Simulation summary

| formula | symmetry | case | method | result |
|---|---|---|---|---|
| Ir<sub>2</sub>BaO<sub>6</sub>(10-10) slab | P-31m | a half-occupied layer of Ir termination above a half-occupied layer of O, a half-occupied layer of O, a half-occupied layer of Ir and BaO<sub>2</sub> | DFT-r2SCAN | moment within spheres of topmost atoms (Ir) 0.47 μB |
| PuRh2 | Fd-3m | (110) surface, ending in half a plane of Rh over PuRh, Rh, PuRh, Rh, PuRh, Rh and PuRh | DFT-r2SCAN | moment within spheres of topmost atoms (Pu) 4.73 μB |
| RhNiAg<sub>2</sub>F<sub>8</sub>(010) slab | P2/m | a half-occupied layer of NiF<sub>2</sub> termination above Ag | DFT-r2SCAN | moment within spheres of topmost atoms (Ni) 1.63 μB |
| dichromium carbide(111) slab | Pbcn | Cr termination above Cr and Cr | DFT-r2SCAN | moment within spheres of topmost atoms (Cr) 2.75 μB |
| uranium oxyselenide(113) slab | P4/nmm | Se termination above U | DFT-r2SCAN | moment within spheres of topmost atoms (U) 1.72 μB |
| NiCrB<sub>3</sub>(100) slab | Cmcm | NiCrB3 termination above NiCrB3 | DFT-r2SCAN | moment within spheres of topmost atoms (Cr) 2.83 μB |
| Y5Co2O12 | P1 | (010) surface, ending in 2 Y over 4 O | r²SCAN+U | moment within spheres of topmost atoms (Co) 0.87 μB |
| V6Ni16Si7 | Fm-3m | (100) surface, ending in half a plane of Si over V | DFT-r2SCAN | moment within spheres of topmost atoms (V) 1.08 μB |
| L10 IrMn(001) slab | - | a half-occupied layer of Mn termination above Ir | DFT-r2SCAN | moment within spheres of topmost atoms (Mn) 3.98 μB |
| Pd<sub>2</sub>CeAs<sub>2</sub>(001) slab | I4/mmm | a half-occupied layer of Ce termination above As | DFT-r2SCAN | moment within spheres of topmost atoms (Ce) 1.05 μB |
| Ca2YIrO6 | P21/c | (10-1) surface, ending in O over O, O and Ca | DFT-r2SCAN | moment within spheres of topmost atoms (Ir) 0.73 μB |
| In<sub>4</sub>CuEu(112) slab | Cmcm | In termination above Cu | DFT-r2SCAN | moment within spheres of topmost atoms (Eu) 6.90 μB |